Compound	Space group	Case	Functional	Remark	Result
breakdown of CCC(C)O already adsorbed on ruthenium (10-11) into CCO* and C2*	-	-	r2SCAN+rVV10//rev-vdW-DF2	not checked against measurements	reaction energy (each species adsorbed separately) -0.61 eV
InGaZnO4 in the amorphous phase	-	O atom (bonded to 3 In and 1 Ga at 1.99 to 2.35 Å), quenched, defect-free, sample ID 7	DFT (r2SCAN)	such values missed their lab check; a learned potential made the glass	quadrupole coupling C_Q of ¹⁷O 3.43 MHz; field-gradient asymmetry η 0.23
a Si dangling bond (backed by two Ge and one Si) near the interface of HfO2/SiO2 on Si0.75Ge0.25(001) strained to Si	-	0.6 Å into the Si0.75Ge0.25 from interface 4, the lower (001) face of Si0.75Ge0.25 against SiO2, total charge 0, reaction: Si• + HCl → Si-Cl + H	LC-ωPBE	one path at one site in one model; a route with other bond changes is lower; the released atom ends up bonded, not free; not checked against measurements	forward barrier 0.99 eV; reverse barrier 1.23 eV
ordered In0.75Al0.25As	P-43m	Ti interstitial (Ti(i)), alloy with an ordered atomic arrangement	r2SCAN+rVV10 with HSE06 band edges	a lower state may be missing; spin-orbit coupling matters here, and is left out; less sure for a partly filled d or f shell; a charge may not be stable; an unsure finite-size correction	transition level above valence band (+4/+3) 0.13 eV; transition level below conduction band (+4/+3) 0.91 eV
gas-phase reaction InH2(NH2) → InH + NH3	-	-	transition-state theory on CCSD(T)//PBE0-D3(BJ)	not checked against measurements	log10 of the high-pressure rate constant in s⁻¹ (200 °C) -9.4; log10 of the high-pressure rate constant in s⁻¹ (300 °C) -5.4; log10 of the high-pressure rate constant in s⁻¹ (400 °C) -2.6
amorphous gallium zinc oxide with an atomic Ga:Zn ratio of 1:1	-	Ga atom (neighbours O at 1.85, 1.87, 1.96 and 2.24 Å; nearest metal Ga at 2.89 Å; 1.81 Å from the defect) with the most spin in its sphere at an O vacancy (charge +1; the missing O was bonded to 2 Ga and 1 Zn; nearest metals Ga at 1.8 Å, Ga at 1.9 Å, Zn at 2.6 Å, Ga at 3.5 Å and Ga at 3.8 Å)	DFT (r2SCAN)	not checked against measurements; a learned potential made the glass; this method's Ga and In couplings were 30 to 70% too small in two measured radicals; the isotropic part lacks core polarization; this form is never the stable one in HSE06	isotropic ⁶⁹Ga hyperfine coupling 1254 MHz; principal ⁶⁹Ga hyperfine value (smallest in size) 1199 MHz; principal ⁶⁹Ga hyperfine value (middle in size) 1201 MHz; principal ⁶⁹Ga hyperfine value (largest in size) 1363 MHz
F on O's site in amorphous In-Ga-Zn oxide (In:Ga:Zn = 2:1:1)	-	mean over sites, Fermi level at the conduction band minimum, against ½F2 and ½O2	hybrid DFT (HSE06)	a learned potential made the glass; not checked against measurements; the sites that gave a value needn't be typical; some sites trap no further electrons; some of its traps are shallow in r2SCAN, and may ionise in a larger cell	formation energy (charge -1) 0.75 eV
O vacancy near the amorphous SiO2/amorphous InGaZnO4 interface	-	1.2 Å into the amorphous InGaZnO4 from interface 2, total charge +1, reaction: H in the O vacancy → the vacancy + H on a nearby anion	HISS + transition-state theory with a kT/h prefactor	one path at one site in one model; not checked against measurements	log10 of the zero-point-corrected forward rate per second (at 125 °C) 0.3; log10 of the zero-point-corrected forward rate per second (at 400 °C) 5.7